ZnCu2Br4 (#111); GFN1-xTB (tight binding); volume 27.0 Å³/atom
InPdGd (#189), (10-10) slab, 6.6 Å film; PBEsol+SOC; surface energy 1.38 J/m2
PtSnGe (#216), (110) slab, 11.0 Å film; PET-MAD-S 1.6 (machine-learned potential); surface energy 0.80 J/m2
V2WSi6 (C222), (001) surface, 19.1 Å film; HISS; calculated band gap 0.00 eV
Ga2CuPSe2 (#119); TM; calculated band gap 0.44 eV
BiTl5Se4 (#12); TASK; calculated smallest direct gap 1.693 eV
Cu4AgCa (#119); vdW-DF2; calculated band gap 0.00 eV
Sc2GeTe (#194), (11-20) slab, 4.0 Å film; r2SCAN+rVV10; ionization potential 5.02 eV
Sn3S4Se2 (R3), sheet, 2 layers; DFT-LDA; calculated smallest direct gap 0.987 eV
CaNi2In2 (C2/m), (010) surface, 9.9 Å film; r2SCAN+rVV10; calculated band gap 0.00 eV
Co2TiB4 (#71), neutral Co vacancy (V_Co), 35-atom cell, from the pure elements; MS-B86bl (remark: doubtful: it includes the strain energy of another functional's geometry); formation energy 2.56 eV
ordered Hf0.5Zr0.5B2 (#191); r2SCAN meta-GGA; volume 10.1 Å³/atom
WMoZrO8 (#9); MS0 (remark: doubtful: it includes the strain energy of another functional's geometry); energy of mixing from ZrMo2O8 and ZrW2O8 in the C2/c structure 0.347 meV/atom
BaRhIrSn2 (I-4m2), (100) surface, 8.9 Å film; rMS-RPBEl; work function 3.62 eV
NiCoScGe2 (#119), (100) slab, 7.6 Å film; DFT-LDA (remark: doubtful: it includes the strain energy of another functional's geometry); surface energy 1.92 J/m2
CuSiO3 (copper metasilicate) (#51), Te atom occupying a Cu lattice site (Te_Cu), 1 in 8; DSH (remark: not the ground state); calculated gap between filled and empty levels 3.208 eV; net spin moment of the cell 5 μB; largest spin moment on one atom 0.889 μB